clean Rh(111), surface Rh atom (bonded to 9 Rh, and to F of the adsorbate; 0.1 Å above the adsorbate-free surface's top heavy atom; one of 4 alike) beside intact adsorbed MoF6, coverage 1.01 per nm² by r²SCAN+rVV10 → min. Rh-Rh bond distance 2.66 angstrom, largest bonded Rh–Rh distance 2.72 angstrom, surface–adsorbate Rh–F bond length 2.21 angstrom